Calculated properties

Within r2SCAN on HSE06 geometries, In on Hf's site next to interstitial H in monoclinic HfO2 in P21/c (charge -1, spin 1/2, about C1 symmetry) (remark: this charge is never the stable one) is found to have a total hydrogen spin population of 0.01 electrons, a total hafnium spin population of 0.64 electrons, a total indium spin population of 0.00 electrons and a total oxygen spin population of 0.35 electrons.

Within r2SCAN+rVV10 on r2SCAN geometries, cleavage through a sheet of W on Ir sites in the (111) plane of Ir in Fm-3m (3.91 W per nm² or 1 per 4 primitive cells of the plane, neutral cell, cut between atomic planes 2.22 Å apart) (remark: the same calculation in r2SCAN missed its lab check) is found to have a segregation energy per W atom from the bulk to the relaxed fracture surface (negative for an embrittler) of 0.43 eV and a relative shift of the relaxed separation work from the pure-crystal value of 4.5 %.

The 12 non-hydroxyl O atoms (those within 4 Å of the defect) at interstitial H (charge -1; as a hydroxyl; nearest metals Ga at 2.5 Å, Ga at 2.5 Å, Ga at 2.6 Å, Ga at 3.0 Å and Ga at 3.1 Å) in amorphous Ga-Zn oxide (Ga:Zn = 2:1) was studied in DFT-r2SCAN (remark: not checked against measurements; a learned potential made the glass; metals trap two of the electrons; includes a lasting rearrangement of the glass; without the cell's charged background, about 0.2 eV higher per unit of positive charge), where its mean initial-state chemical shift in O 1s binding energy with respect to the same sites in the defect-free host equals -0.18 eV.

Br on C's site in 3C-SiC in F-43m (charge +1, no free-carrier scattering, 1e20 defects/cm³) was studied in HSE06 (partly with r2SCAN force constants) + T-matrix and Boltzmann transport (remark: the same calculation in r2SCAN missed its lab check on dopants that give free carriers; the defect's scattering is probably a little low; may not be converged in the phonon mesh; from a small supercell, whose images affect the defect strongly), where its κ_L at 200 K equals 278 W/mK, its κ_L at 400 K equals 164 W/mK and its κ_L at 600 K equals 120 W/mK.

Within rev-vdW-DF2//r2SCAN+rVV10, the etch step *AsH2 + *AsH → *As + AsH3(g) (AsH3 forming from AsH2 and a neighbouring AsH; once the site has reacted with 3 HBr) on bare In0.5Ga0.5As(110) (1.46 nm² cell) (remark: not checked against measurements; the alloy is an ordered stand-in; the initial surface may have a lower form; the product's form varies between like surfaces) is found to have a reaction energy ΔE with the products at infinite separation of 1.51 eV and a ΔE_r with products still adsorbed of 0.86 eV.

The (N_O + P_Si) complex in zircon-type ZrSiO₄ (charge 0, atom: P with 1 N at 1.56 Å and 3 O at 1.57 Å, part of the defect) was studied in HSE06 ΔSCF on r2SCAN geometries (remark: such values missed their lab check, which had only other elements), where its P 2p core-level binding energy shift relative to substitutional P on the Si site in charge state +1 equals -1.40 eV.

an Al dangling bond (backed by three N) with added OH near the interface of Si3N4 on the polar faces of Al0.25Ga0.75N (0.7 Å from interface 1 on the Al₀.₂₅Ga₀.₇₅N side, metal-face Al₀.₂₅Ga₀.₇₅N(0001) in contact with Si₃N₄) was studied in DFT-HSE06 (remark: one site in one model; its depth differs with its charge), where its net spin magnetic moment in charge state 0 equals 0.00 μB.

Within r2SCAN on HSE06 geometries, the (Al_Si + Ti_Hf) complex in hafnium silicate in I4₁/amd, no. 141 (charge +1, spin 1, about C1 symmetry, nucleus: O with 1 Si at 1.62 Å and 2 Hf at 2.11 to 2.35 Å, 2.71 Å from the atom with the most spin) (remark: in a test radical the isotropic part was over 25% off the all-electron value) is found to have a ¹⁷O isotropic hyperfine coupling constant of -4.37 MHz and an anisotropic part b of the ¹⁷O hyperfine interaction (A∥ = a_iso + 2b) of -4.84 MHz.

Within DFT-HSE06, a Si dangling bond (backed by three Si) with added H near the interface of HfO2/SiO2 on Si(001) (0.6 Å into the silicon from its upper (001) interface with SiO₂ (interface 1)) (remark: one site in one model; shallow levels aren't counted; a lower structure may be missing) is found to have a stable charge state throughout the Si band gap of 0.00 e.

one W atom adsorbed on the Au(111) slab with an applied equibiaxial tensile strain of 3% was studied in RPBE (remark: the same calculation in r2SCAN+rVV10 missed its lab check on metal adatoms; a lower site may have been missed; the adatom is metastable, as it's lower once it enters or rearranges the surface), where its adatom adsorption energy E_ads (gas-phase atom as zero, negative if bound) equals -3.033 eV.

Within r2SCAN+rVV10 on rev-vdW-DF2 geometries, an ordered monolayer of the amine C18H39N (R-NH2 → RNH2*, R = octadecyl) on bare (111)-oriented palladium surface (surface density 5.09 molecules per nm², 1 in each cell) (remark: this kind of calculation missed its lab check; r2SCAN+rVV10's magnetism here may be an artefact; such changes were mostly too negative) is found to have a work function change upon coating of -3.26 eV.

Si dopant on the Hf site at the 180° (010) domain wall in orthorhombic Pca2_1 HfO₂ (in-register polar layers, tetragonal pattern unchanged, biaxial strain -2% in the plane normal to the polar axis, defect charge 0, non-polar parent-cell position (0, 0, 0), 1 defect/52 Å² of wall) was studied in PBEsol on r2SCAN+rVV10 geometries (remark: not checked against measurements; the wall slides freely from some places; the wall is held partway through a step, so it depends on the defects' spacing), where its E_b to the domain wall (positive if attractive) equals 0.640 eV.

The band of the C-O stretch of CO bonded to W (mixed with the C-O stretch of CO bonded to Ru; the lower in wavenumber of 2 such; one mode per cell) at the reacting site after the step W(CO)5* → W(CO)4* + CO* (earlier: W(CO)6 dissociates at its bond to CO) on Ru(0001) with no preadsorbed species (in-plane cell area of 1.0 nm²) was studied in DFT-PBEsol (remark: not checked against measurements; the product may have lower forms), where its per-cell infrared absorption intensity for light polarized normal to the surface equals 55 km/mol.

The (Ge_Al + Mg_Al) complex in alpha-alumina in R3̄c, no. 167 (charge -1, spin 1/2, about C3 symmetry, nucleus: Al with 6 O at 1.83 to 1.99 Å, 2.83 Å from the atom with the most spin, mean of 3 alike) was studied in DFT-HSE06 (remark: this charge is never the stable one; the isotropic part lacks core polarization), where its ²⁷Al Fermi contact coupling A_iso equals -4.22 MHz and its ²⁷Al anisotropic hyperfine constant b (A∥ = a + 2b) equals 0.48 MHz.

One H2 molecule in non-crystalline SnO₂ (at one cell's bottleneck, in a ring of 4 Sn and 4 O atoms, centred 1.57 Å from the nearest atom of the undisturbed glass, closest contact H to O 1.82 Å) was studied in r2SCAN+rVV10 (remark: not checked against measurements; a learned potential made the glass; bonds of the glass change; for the intact gas, which may also react with the glass), where its energy barrier for permeation from the gas phase to the highest saddle point on the most favourable path through the glass equals 1.97 eV, its E_TS − E_min for diffusion (TS: highest point of the easiest path through the glass, min: lowest-energy site) equals 1.76 eV and its zero-point contribution to the permeation barrier equals 0.19 eV.

Within r2SCAN+rVV10, the reaction O-H* + InCp → O-In* + CpH (first ligand exchange) on amorphous InGaZnO4 with 6.9 OH per nm² (1.16 nm² cell) (remark: one patch of a glass that a learned potential made) is found to have a TS bond length of the new H-C bond of 1.37 Å, a TS bond length of the new In-O bond of 2.37 Å, a TS bond length of the scissile O-H bond of 1.29 Å, a In-C distance at the transition state (a bond that the reaction breaks, shortest of 5) of 2.76 Å, a In-C distance at the transition state (a bond that the reaction breaks, longest of 5) of 3.61 Å and an imaginary wavenumber of the transition state (lower limit) of 1051 cm^-1.